4H-carborundum (space group P63mc), titanium incorporated on the carbon sublattice, 4H structure, Ti relaxed to an interstitial-like position next to the vacant hexagonal carbon site, defect charge +2
functional: PBEsol (partly with r²SCAN force constants) + T-matrix
remark: not checked against measurements; the defect's scattering is probably a little low; a charged defect's resonance can depend on the cell's size; from a small supercell, whose images affect the defect strongly
first (lowest) phonon-scattering resonance frequency, from phase shifts, whether sharp or broad: 4.6 THz

boron nitride (space group F-43m), diffusion of the Hf_B-V_B complex, path: the lowest for long-range travel, charge -2
functional: r²SCAN
remark: not checked against measurements
migration barrier Em: 5.13 eV
pressure derivative of the migration barrier, dE_m/dP: 1.2 Å3
dE_m/dε for in-plane biaxial strain, (001) plane (ε > 0 in tension, min. over orientations): -155 meV/%
biaxial strain sensitivity of the activation energy for migration, (001) plane, tension positive, signed maximum over orientations: 174 meV/%
(∂Em/∂ε)_min over orientations, uniaxial stress along [110], tension positive: -233 meV/%
largest (most positive) strain coefficient of the migration energy among orientations, under uniaxial tension along [110]: 218 meV/%

alpha-quartz silicon(IV) oxide, technetium incorporated on the silicon sublattice, charge 0, spin 1/2, about C2 symmetry, nucleus: O with 1 Si at 1.62 Å and 1 Tc at 1.85 Å, 1.85 Å from the atom with the most spin, mean of 2 alike
functional: r²SCAN on HSE06 geometries
remark: the ground state is unsure; in a test radical the isotropic part was over 25% off the all-electron value
isotropic hyperfine parameter a for ¹⁷O: -6.28 MHz
A_dip(¹⁷O) (A∥ = A_iso + 2A_dip): -9.23 MHz

amorphous InGaZnO_x (In/Ga/Zn molar ratio 1/2/1), Ga atom (neighbours O at 1.83, 1.86 and 1.92 Å; H at 1.54 Å; nearest metal In at 3.09 Å; 1.54 Å from the defect) at an O vacancy holding two H (charge 0; as two H on metals; the missing O was bonded to 2 Ga and 1 Zn; nearest metals Ga at 1.7 Å, Zn at 2.6 Å, Ga at 2.6 Å, Ga at 3.1 Å and Ga at 3.1 Å)
functional: r²SCAN
remark: such values missed their lab check; a learned potential made the glass; includes a lasting rearrangement of the glass
nuclear quadrupole coupling constant C_Q of ⁷¹Ga: -25.9 MHz
EFG asymmetry parameter η: 0.57

bare AlN(10-10), ordered monolayer of the carboxylic acid C7H6O2 (R-COOH → RCOO* + H*, R = phenyl, H* on a surface anion), 3.24 molecules per nm², 1 per cell
functional: BEEF-vdW on rev-vdW-DF2 geometries
remark: this kind of calculation missed its lab check; such changes were mostly too negative
coating-induced vacuum level shift without band bending: -1.69 eV

stack of ZrO2 (monoclinic, (010) orientation) between TiN(001) electrodes with its oxygen content raised by 5.5 atoms/nm², added N atom (bonded to 1 N at 1.36 Å, 2 Ti at 2.00 to 2.03 Å and 1 Zr at 2.35 Å; 0.7 Å outside the electrode's outer plane) at N on O's site (0.7 Å outside the electrode's outer plane) in a stack
functional: PBEsol ΔSCF on r²SCAN geometries
remark: atoms' shifts narrowly missed their lab check; one small model of the interface; includes a wider rearrangement of the stack; atoms move off their sites
N 1s BE (vs. EF, calibrated to one measured line): 397.68 eV
N 1s core-electron binding energy (CEBE) minus its mean inside the electrode without the defect: 0.28 eV
N 1s initial-state shift with respect to the average binding energy in the electrode interior of the defect-free stack: 0.03 eV
N 1s BE shift due to core-hole screening, relative to the mean line inside the electrode with the defect absent: 0.25 eV

wurtzite zinc monoxide, pair made of an oxygen monovacancy and silver incorporated on the zinc sublattice, charge 0, spin 1/2, about Cs symmetry, nucleus: Zn with 3 O at 1.93 to 1.94 Å, 2.79 Å from the atom with the most spin
functional: PBEsol on HSE06 geometries
remark: this charge is never the stable one
⁶⁷Zn electric quadrupole coupling e²qQ/h: 38.7 MHz
atomic spin population (Voronoi partitioning): 0.095 electrons

aqueous conversion of [Ba(C2H5O7P2)(H2O)6]⁻ (distorted dodecahedral, singlet, ligand bound by 2 phosphoryl O, protonated at alcohol O and phosphoryl O) to [Ba(C2H5O7P2)(H2O)5]⁻ (dodecahedral, singlet, ligand bound by 3 phosphoryl O, protonated at alcohol O and phosphoryl O), balanced by liquid water; ligand, in any protonation state: 1-hydroxyethane-1,1-diphosphonate
functional: LC-ωPBE-D3(BJ)/SMD//B3LYP-D4 with no outer waters
remark: not checked against measurements
standard Gibbs energy change at 25 °C: -9.4 kJ mol⁻¹